First-principles data

formula, space group, theory, result
monoclinic Bi5Rh2O12, No. 12, r²SCAN, lightness (L*) 50; a* (CIELAB colour) -3; CIE 1976 b* coordinate -8; chroma (C*ab) 8
orthorhombic SrTe2F11, No. 72, r²SCAN, number of electrons in occupied 5s states per Te atom 1.5; occupied Te 5s band center relative to the valence band maximum -8.42 eV; number of electrons in occupied 5p states per Te atom 1.3; occupied Te 5p band center relative to the valence band maximum -6.27 eV; number of electrons in occupied 2p states per F atom 5.6; occupied F 2p band center relative to the valence band maximum -4.05 eV
tetragonal NbRu3Ge2, No. 123, r²SCAN, shortest Ru–Ge bond length 2.57 Å; shortest Nb–Ru bond length 2.77 Å
orthorhombic Y2Al3Ge, No. 25, r²SCAN, C11 74.4 GPa; C12 46.7 GPa; C13 49.5 GPa; C22 176 GPa; C23 56.8 GPa; C33 179 GPa
tetragonal Ba2Ga4SnGe3, No. 115, r²SCAN, mean atomic volume 24.1 Å^3/atom
orthorhombic BT2, No. 62, r²SCAN, density-of-states mass of conduction electrons 2.6 m0; conduction-band effective DOS at room temperature 1.1e+20 per cm³; energy difference between the first and second conduction bands 0.00 eV; hole eff. mass 5.2 m0; valence band DOS mass 13 m0; effective density of states in the valence band at room temperature 1.1e+21 per cm³
monoclinic La5Se7, No. 12, r2SCAN+rVV10, number of electrons in occupied 5d states per La atom 1.8; number of electrons in occupied 4f states per La atom 0.2; occupied La 4f band centre relative to EF -3.04 eV; number of electrons in occupied 4p states per Se atom 4.6; occupied Se 4p band centre relative to EF -3.65 eV
monoclinic LaYIn2Se4, No. 10, r2SCAN+rVV10, out-of-plane hole effective mass (⊥ ab) 0.17 m0; hole eff. mass (b direction) 0.41 m0; hole mass along the a-axis 0.41 m0